iron cobalt germanide Fe3Co4Ge [P4/mmm], P = 8 GPa / PET-OMat-S (machine-learned potential) (remark: without LO-TO splitting) / highest-frequency Γ mode without LO–TO splitting 314 cm⁻¹
Hg2S5SeZn4 [R3m], biaxially strained by +2% in the (0001) plane / HSE / softest optical mode frequency at q = 0 (negative if unstable) 23.82 cm⁻¹